[GGA-PBEsol] tetragonal Ni2Fe3 (I4/mmm): energy of formation = 0.0 eV/atom
[GGA-PBEsol] tetragonal In3NaAs2S2 (P-4m2): mean electron mass = 0.06 m_e
[GGA-PBEsol] CoNiAl2 (Fm-3m): net moment = 0.1 μB/atom
[MACE-MPA-0 (machine-learned potential)] HfTiNi2Cu2In2 (P-4m2), P-4m2 order with 100% unlike pairs: volume = 15 Å³/atom
[HISS] tetragonal Ga2Rh4CrCd (P4/mmm) (remark: doubtful: the average over energy may be far from the value at the Fermi level itself, and can even change the other way): density of states within about 0.4 eV of the Fermi level = 0.214 states/eV per atom
[PET-OMAD-S (machine-learned potential)] tetragonal GaAlLi2Se4 (I-4): energy of formation = -1.0 eV/atom
[GGA-PBEsol] tetragonal Al2CoNi2MnTi2 (P-4m2), using the Ti2MnRh2CoAl2 cell parameters: density of states within about 0.2 eV of the Fermi level = 0.679 states/eV per atom
[LDA] cubic NiPdScCd (F-43m): density of states within about 0.2 eV of the Fermi level = 0.634 states/eV per atom, mean Fermi velocity = 5.373 10⁵ m/s
[DD-r2SCANH] He (Fm-3m): computed smallest direct gap = 29.02 eV
[PET-OMAD-S (machine-learned potential)] orthorhombic GaInPAs (Pmm2), biaxial ε_∥ = +0.8%, (001) plane: volume = 24 Å³/atom
[OFR2] orthorhombic IrNb (Pnma) (remark: doubtful: it includes the strain energy of another functional's geometry): energy of formation = -0.5 eV/atom
[GGA-PBEsol] Pb2ScNbO6 (C2/m) (remark: doubtful): mean electron mass = 0.32 m_e